Q: What does EAM (force field) give for a (0001)-oriented surface of D019 Co3Pt (P6_3/mmc) (film thickness 6.1 Å)?
A: The surface energy per unit area is 2.3 J/m².

Q: What does DFT-HSE06 give for a (11-20)-oriented surface of In5N2PAs2 (R3m) (film thickness 7.9 Å) (remark: doubtful: it includes the strain energy of another functional's geometry)?
A: The surface energy per unit area is 0.3 J/m².